First-principles data

Calculations on orthorhombic BeHF (I2_12_12_1, No. 24) (-3% biaxial strain in the (100) plane) with DFT-PBEsol yield an energy relative to the unstrained cell of 3.782 meV/atom and a mean in-plane stress, positive in tension of -2.005 GPa.
With DFT-PBEsol, we obtain for trigonal GaInAsSb (P3m1, No. 156) (-0.75% biaxial strain in the (11-20) plane) an energy relative to the unstrained cell of 1.087 meV/atom and a mean in-plane stress, positive in tension of -0.816 GPa.
Calculations on hexagonal Hf2N2Se (P6_3/mmc, No. 194) (+1.5% biaxial strain in the (0001) plane) with DFT (r2SCAN) yield an energy relative to the unstrained cell of 7.272 meV/atom and a mean in-plane stress, positive in tension of 5.070 GPa.
With DFT-PBEsol, we obtain for MgAl2O4 (Cmcm) (+0.75% uniaxial strain along [100]) an energy relative to the unstrained cell of 0.679 meV/atom and a uniaxial stress, positive in tension of 3.356 GPa.
Calculations on In3Al2PSb4 (R3m) (+2% biaxial strain in the (0001) plane) with DFT-PBEsol yield an energy relative to the unstrained cell of 7.613 meV/atom and a mean in-plane stress, positive in tension of 1.945 GPa.
Calculations on orthorhombic HZO (HfZrO4) (Cmmm, No. 65) (+1.5% biaxial strain in the (100) plane) with DFT-PBEsol yield an energy relative to the unstrained cell of 9.248 meV/atom and a mean in-plane stress, positive in tension of 7.859 GPa.
With DFT-PBEsol, we obtain for α-SnS (Pnma) (-2.4% biaxial strain in the (010) plane) (remark: doubtful: it relaxed to a cell whose proportions differ from the given one's by over 8%) an energy relative to the unstrained cell of 5.852 meV/atom and a mean in-plane stress, positive in tension of -1.760 GPa.
Calculations on SiGe (P63mc) (-0.5% biaxial strain in the (10-10) plane) with DFT (r2SCAN) yield an energy relative to the unstrained cell of 0.672 meV/atom and a mean in-plane stress, positive in tension of -1.021 GPa.
With PET-OMat-S (machine-learned potential), we obtain for monoclinic AuAlS2 (C2/c, No. 15) (+1.5% biaxial strain in the (001) plane) an energy relative to the unstrained cell of 3.230 meV/atom and a mean in-plane stress, positive in tension of 1.794 GPa.
With MACE-MPA-0 (machine-learned potential), we obtain for tetragonal CoNi2Ga (P4/mmm, No. 123) (-3% uniaxial strain along [001], other dimensions held) an energy relative to the unstrained cell of 8.304 meV/atom and a uniaxial stress, positive in tension of -7.693 GPa.
Calculations on RbScO2 (P63/mmc) (+2% uniaxial strain along [1-100]) with PET-OMAD-S (machine-learned potential) yield an energy relative to the unstrained cell of 3.296 meV/atom and a uniaxial stress, positive in tension of 3.637 GPa.
Calculations on tetragonal barium tungstate (+3% biaxial strain in the (001) plane) with DFT-PBEsol yield an energy relative to the unstrained cell of 9.180 meV/atom and a mean in-plane stress, positive in tension of 2.817 GPa.